Simulation summary

1. HfWO4 (P4/mmm), (110) plane strained biaxially by +3%: PBEsol perpendicular strain ε_⊥ along the (110) normal -1.866 %
2. TiTaNbCo9 (P4mm), (110) plane strained biaxially by -1.5%: PBEsol perpendicular strain ε_⊥ along the (110) normal 1.019 %
3. HgZn2Sn3P6 (P-4m2), (110) plane strained biaxially by +2%: PBE perpendicular strain ε_⊥ along the (110) normal -2.052 %
4. Sr2FeNbO6 (P4/mmm), (110) plane strained biaxially by +3%: r2SCAN perpendicular strain ε_⊥ along the (110) normal -2.021 %
5. TaN (I4_1md), (110) plane strained biaxially by -1.5%: r2SCAN perpendicular strain ε_⊥ along the (110) normal 0.783 %
6. α-Pt2Si, (110) plane strained biaxially by +2.4%: PBEsol perpendicular strain ε_⊥ along the (110) normal -1.307 %
7. Co2Ni3Cu3 (P4mm), (110) plane strained biaxially by +2%: PBEsol perpendicular strain ε_⊥ along the (110) normal -2.735 %
8. α-Sr2VO4 (I4/mmm), -1.5% biaxial strain in the (110) plane: r2SCAN perpendicular strain ε_⊥ along the (110) normal 1.059 %
9. KLaSn2O6 (P4/mmm), (110) plane strained biaxially by +0.5%: LDA perpendicular strain ε_⊥ along the (110) normal -0.383 %
10. RuCuAg (I4mm), +1.5% biaxial strain in the (110) plane: PBEsol perpendicular strain ε_⊥ along the (110) normal -1.934 %
11. MnFe2Pd4Ni5 (P4mm), -3.6% biaxial strain in the (110) plane: PBEsol perpendicular strain ε_⊥ along the (110) normal 3.721 %
12. Ba2SnTiO6 (P4/mmm), (110) plane strained biaxially by -1.5%: PBEsol perpendicular strain ε_⊥ along the (110) normal 1.054 %